| crystal | symmetry | case | method | remark | result |
|---|---|---|---|---|---|
| gas-phase silylation Nb((CH3)3CN)(N(CH3)2)3 + SiH4 → Nb((CH3)3CN)(N(CH3)2)2(SiH3) + HN(CH3)2 | - | - | ωB97X-D3(BJ) | - | Nb-N distance (reacting bond in the first reactant) 2.00 Å; Nb-N Mayer bond order (reacting bond in the first reactant) 0.85; Hirshfeld charge on the Nb in the first reactant 0.78 e; H-Si distance (reacting bond in the second reactant) 1.48 Å; H-Si Mayer bond order (reacting bond in the second reactant) 0.96 |
| HF-assisted Si(NH2)2(OH)-NHSiH3 + H2O reaction (aqueous Si–N cleavage, silicon nitride cluster model) | - | 3 extra explicit H2O, [etchant] = 1 M, associative pathway | r2SCAN-D4/SMD//B3LYP-D4 | this method missed its lab check; probably overstates the barrier, as another protonated group would leave first; ωB97M-V's Si-N barriers are far below those from measured etch rates | Gibbs energy barrier at 25 °C (largest rise from the reactants or any minimum reached first, even off the path) 47.2 kJ/mol; log10 of the Eyring rate per bond in s⁻¹ (25 °C, 1 mol/L of etchant) 4.5 |
| cobalt disilicide | Fm-3m | CaF2-type, (110) biaxial tension, equal in-plane strains, zero out-of-plane normal stress | r²SCAN | past the first instability in r2SCAN | strain energy (at 6% biaxial strain) 66.3 meV/atom; strain energy (at 8% biaxial strain) 105.0 meV/atom; strain energy (at 10% biaxial strain) 151.4 meV/atom; strain energy (at 12% biaxial strain) 208.7 meV/atom; strain energy (at 13.5% biaxial strain) 258.2 meV/atom; strain energy (at 13.8% biaxial strain) 266.8 meV/atom |
| neutral Na atom interacting with a neutral Mo atom in vacuum | - | lowest state identified, spin-unrestricted SCF | scalar-relativistic r2SCAN | - | expectation value of S² (1.1 Å apart) 3.83; expectation value of S² (1.2 Å apart) 3.82; expectation value of S² (1.3 Å apart) 3.81; expectation value of S² (1.4 Å apart) 3.89; expectation value of S² (1.5 Å apart) 3.93; expectation value of S² (1.6 Å apart) 8.91 |
| baddeleyite-type hafnium dioxide | - | complex formed by H at an interstitial site and N at the O position (H_i–N_O), charge +1, spin 1/2, on the O site with 3 Hf at a mean 2.08 Å, about C1 symmetry, nucleus: O with 3 Hf at 2.05 to 2.14 Å, 2.7 Å from the atom with the most spin | HSE | this charge is never the stable one | net p spin on the atom (in its PAW sphere) 0.028 electrons |
| tantalum disilicide | P6222 | vacancy-assisted Mg migration, substitutional on the Si site, paired with V_Si | PBEsol on r2SCAN geometries | the same calculation in r2SCAN missed its lab check | activation energy of diffusion at a fixed vacancy concentration 0.89 eV |
| the gas-phase dissociation As(SH)3 → As(SH)2 + SH | - | - | B2GP-PLYP-D3(BJ)//ωB97X-D3(BJ) | not checked against measurements | bond dissociation energy at 0 K 2.42 eV |
| neutral Cr atom interacting with a neutral Zn atom in vacuum | - | pair energy minus the sum of the isolated-atom energies, lowest state found | scalar-relativistic CCSD(T) | not checked against measurements; less sure, as one determinant describes the pair poorly | interaction energy (1.2 Å apart) 38.21 eV |
| gaseous RhCp(C2Me2) | - | name: (2-butyne)(cyclopentadienyl)rhodium | ωB97M-V//ωB97X-D3(BJ) | - | Rh 4d share of the orbital emptied by vertical ionization 60 %; C 2p share of the orbital emptied by vertical ionization 20 %; Rh 5s share of the orbital emptied by vertical ionization 13 %; root-mean-square radius of the orbital emptied by vertical ionization 1.5 Å |
| calcium fluoride | Fm-3m | Na at an interstitial site (Na_i), at the global minimum of its migration energy profile | GGA-PBEsol | not checked against measurements | isotropic principal value of the elastic dipole (positive if it expands the crystal) (charge +1, Fermi level at the valence band top) 5.1 eV |
| one HCl molecule on free-standing graphene with a ten-atom hole (two fused rings) whose 8 rim atoms each carry one H | - | - | transition-state theory on r2SCAN+rVV10 | not checked against measurements; rough, by a factor of ten or more; no tunnelling | log10 of the rate of crossing the barrier through the sheet in s⁻¹ (per opening, from the gas at 1 bar, 25 °C) 1.7; log10 of the prefactor for crossing the barrier through the sheet in s⁻¹ (per opening, from the gas at 1 bar, 25 °C) 4.9; log10 of the rate of crossing the barrier through the sheet in s⁻¹ (per opening, from the gas at 1 bar, 400 °C) 4.0; log10 of the prefactor for crossing the barrier through the sheet in s⁻¹ (per opening, from the gas at 1 bar, 400 °C) 5.5 |
| 4H-silicon carbide | - | interstitial C (C_i), total magnetic moment 0 μB for q = +2 and 1 μB for q = +1 | r²SCAN | from an extrapolated curve; such barriers missed their lab check, and real ones can be far lower | classical capture barrier from the configuration-coordinate curves (electron capture at charge +2) 1.54 eV |
| the gas-phase dissociative electron attachment e⁻ + SeS2 → SeS + S⁻ | - | - | PBE0-D3(BJ)//ωB97X-D3(BJ) | not checked against measurements | thermochemical threshold energy at 0 K 0.34 eV |
| Ag2BiO3 | Pnna | r2SCAN-relaxed structure, a < b < c | LAK + Boltzmann transport with a constant relaxation time | the same calculation in r2SCAN missed its lab check on Hall coefficients for a constant mean free path; its Fermi surface is small, so slight doping could change this greatly; so anisotropic that a polycrystal's value can lie far from the mean | ordinary weak-field Hall coefficient at 295 K (negative if electron-like) (field along a) -437 ×10⁻¹⁰ m³/C; ordinary weak-field Hall coefficient at 295 K (negative if electron-like) (field along b) -266 ×10⁻¹⁰ m³/C; ordinary weak-field Hall coefficient at 295 K (negative if electron-like) (field along c) 175 ×10⁻¹⁰ m³/C; ordinary weak-field Hall coefficient at 295 K (negative if electron-like) (averaged over directions) -176 ×10⁻¹⁰ m³/C |
| O-covered TiN(111) (1 ML O in the sites the next N layer would occupy), 1/3 of the O carrying H | - | reaction O-H* + HfI4 → O-HfI3* + HI, 0.93 nm² of surface per supercell | r2SCAN+rVV10 | - | length of the new Hf-O bond in the product 2.12 Å |
| (2×1)-reconstructed Si0.5Ge0.5(100) with each dimer atom capped by one H | - | reaction Si-H* + Hf(NMe2)4 → Si-Hf(NMe2)3* + HNMe2 (Hf(NMe2)4 = tetrakis(dimethylamido)hafnium), 1.22 nm² surface unit cell, gas-phase pressure of 10 Pa | transition-state theory on ωB97M-V//r2SCAN+rVV10 | r2SCAN+rVV10 missed its lab check on sticking probabilities; a lower path may exist; one random arrangement of the alloy; with estimated vibrations | log10 of the net rate per site in s⁻¹, ignoring competing reactions (150 °C) -3.5; log10 of the net rate per site in s⁻¹, ignoring competing reactions (250 °C) -3.3; log10 of the net rate per site in s⁻¹, ignoring competing reactions (350 °C) -3.2; log10 of the net rate per site in s⁻¹, ignoring competing reactions (450 °C) -3.0 |
| phosphosilicate glass (PSG) with P:Si = 1:8 (Si32P4O74 model) | - | one Xe atom, diffusion bottleneck of a single cell, in an Si11P1O12 ring, centered 2.09 Å from the closest atom of the guest-free glass, closest contact d(Xe–O) = 2.76 Å | r2SCAN on r2SCAN+rVV10 geometries | not checked against measurements; the glass is a bond-switching model | barrier to permeation (highest point of the easiest path through the glass, relative to the free gas) 2.40 eV; barrier to diffusion (highest point of the easiest path through the glass, relative to the lowest site) 2.39 eV |
| the reaction H2O* + O* → 2 OH* on Ru(0001) precovered with 9.8 CO per nm² | - | 1.02 nm² cell | optB88-vdW//rev-vdW-DF2 | the same calculation in rev-vdW-DF2 missed its lab check on clean surfaces' barriers | activation barrier from the separately adsorbed reactants 0.68 eV; reverse activation barrier from the separately adsorbed products 0.57 eV; energy of the transition state less that on the clean surface, both relative to the gas 0.13 eV |
| cleavage of the Si–N bond of the silicon nitride cluster model Si(NH2)3-NHSi(NH2)3 by HF in aqueous solution | - | 3 extra explicit H2O, [etchant] = 1 M, associative pathway | ωB97M-V/SMD//B3LYP-D4 | this method missed its lab check | electronic energy of the reactant complex relative to the separated reactants -83.2 kJ/mol; electronic energy of the first transition state relative to the separated reactants (Si-F forms) -62.7 kJ/mol; electronic energy of the first intermediate relative to the separated reactants (adduct) -127.5 kJ/mol; electronic energy of the second transition state relative to the separated reactants (H transfer) -84.6 kJ/mol; electronic energy of the second intermediate relative to the separated reactants (adduct) -80.6 kJ/mol; electronic energy of the third transition state relative to the separated reactants (H transfer) -59.8 kJ/mol |
| gas-phase reaction [B(OtBu)3]2 → 2 B(OtBu)3 | - | - | ωB97M(2)//PBE0-D3(BJ) | not checked against measurements; the dimer is a loose pair | dissociation enthalpy at 298 K 24.7 kJ/mol |
| gas-phase ion-pair formation e⁻ + SnH2(NHMe2) → SnH2⁻ + HNMe2⁺ + e⁻ | - | - | PBE0-D3(BJ)//ωB97X-D3(BJ) | not checked against measurements | thermochemical threshold energy at 0 K 7.87 eV |
| gas-phase ion-pair formation e⁻ + SiCl2(OtBu) → SiCl2⁻ + OtBu⁺ (rearranged) + e⁻ | - | - | B2GP-PLYP-D3(BJ)//ωB97X-D3(BJ) | not checked against measurements | thermochemical threshold energy at 0 K 7.88 eV |
| H2/a-InGaZnO4, clean amorphous surface | - | undissociated, 0.86 molecules/nm² | r2SCAN+rVV10 | one small patch, and a learned potential made the glass | shortest bond from adsorbate H to surface Zn 2.16 Å; largest change in H-H bond length on adsorption 0.016 Å |
| niobium arsenide | I41md | isolated 0.59 nm thick (001) slab, Nb-terminated upper face, dissimilar lower face, 4 atomic layers | r²SCAN | magnetic here, unlike the bulk, perhaps spuriously | density of states at the Fermi level 0.422 states/(eV atom) |